Computed values

crystal & symmetry & case & functional & result \\
\hline
As1 Cu1 O4 Tl2 & P2$_{1}$, monoclinic & - & DD-RSH-CAM & calculated widest gap near the Fermi level 3.728 eV; calculated gap between filled and empty levels 3.728 eV \\
Nb1 S2 Se2 Sn1 & P$\bar{3}$m1, trigonal & In substituting for Sn (In$_{Sn}$), 1-in-4 replacement & r2SCAN-L & density of states within about 0.4 eV of the Fermi level 0.411 states/eV per atom \\
Cd1 Sn1 Te4 Zn2 & I$\bar{4}$, tetragonal & - & r2SCAN+rVV10 & hole mass (harmonic mean over directions) 0.473 m_e \\
Co1 In1 & P6/mmm, hexagonal & - & SOGGA & density of states within about 0.4 eV of the Fermi level 1.107 states/eV per atom; spin polarisation near the Fermi level -59.66 %; largest spin moment on one atom 0.927 μB \\